First-principles data

ZnAl2O4 spinel (Fd-3m) / GGA-PBEsol / lowest q = 0 optical phonon frequency ν_opt (minus sign if imaginary) 188.9 cm⁻¹ / one-third of the trace of the high-frequency dielectric tensor 3.456 / orientationally averaged refractive index in the long-wavelength limit 1.859 / birefringence (n_e − n_o) 0.000; vs observed: refractive index = 1.78 (single crystal, at 589 nm, 298 K)
SnO2 (P6_222) / GGA-PBEsol / enthalpy of formation -1.3 eV atom⁻¹; vs observed: SnO2 (tetragonal, P42/mnm): formation enthalpy = -580.7 kJ/mol (298 K)
Pb4Zr2Sb2O13 (Imm2), at 6 GPa / GGA-PBEsol / reciprocal of the direction-averaged inverse hole effective mass 0.837 m_e
ordered Ga0.5Al0.5N (R3m), under biaxial strain of +3% in the (0001) plane, other dimensions fixed / GGA-PBE / average nearest-neighbour interatomic distance 1.949 Å / shortest Ga nearest-neighbour distance 1.998 Å / longest Ga bond length in the first coordination shell 1.999 Å